When a Zn atom (neighbours O at 1.91 and 1.96 Å; H at 1.55 Å; nearest metal Zn at 3.03 Å; 1.55 Å from the defect) at interstitial H (charge -1; as H on metal; nearest metals Zn at 1.6 Å, Ga at 2.4 Å, Ga at 2.6 Å, Zn at 3.3 Å and Zn at 3.4 Å) in a-InGaZnO4 cooled at a rate of 270 × 10¹² K/s is calculated with HSE06 on r2SCAN geometries (remark: such values missed their lab check; a learned potential made the glass; usually not the lowest form at this charge; includes a lasting rearrangement of the glass), the ⁶⁷Zn NQCC (C_Q) is 49.5 MHz and the quadrupole asymmetry parameter η is 0.70.

We ran HSE06 on r2SCAN geometries on a Zn atom (bonded to 4 O; 3.69 Å from the defect) at an O vacancy (charge 0; the missing O was bonded to 2 Ga and 1 Zn; nearest metals Ga at 1.6 Å, Ga at 1.6 Å, Zn at 2.4 Å, Zn at 3.2 Å and Zn at 3.6 Å) in a-In–Ga–Zn–O with cation ratio In:Ga:Zn = 1:1:2 (remark: such values missed their lab check; a learned potential made the glass; the sign means little, as η is near 1) and found that its ⁶⁷Zn NQCC (C_Q) is -24.5 MHz.